Calculated properties

compound, case, theory, theoretical E_gap [eV]
MgCdCl4, "sheet, +2% uniaxial strain in its plane, at right angles to a shortest lattice vector", HSE06, 5.7